{"compound": "MgGeAs2", "space_group": "I-42d", "system": "(110) surface", "method": "PET-MAD, on structures that it relaxed and DFT didn't", "remark": "on (110), S next to Mg, H to As", "barrier to splitting adsorbed H2S by a learned potential, which relaxed the structures [eV]": 0.19, "transition-state energy for splitting H2S by a learned potential, which relaxed the structures [eV]": -0.79, "energy of H2S's fragments side by side by a learned potential, which relaxed the structures [eV]": -0.80}